compound, system, functional, remark, Hirshfeld magnetic moment of Cs [Bohr magnetons], total magnetisation [Bohr magnetons]
one Cs atom on free-standing monolayer 1H-WSe2 with O in place of one Se of the upper face, where it lands from above, r²SCAN+rVV10, the spin state depends on the k-mesh, 0.00, 1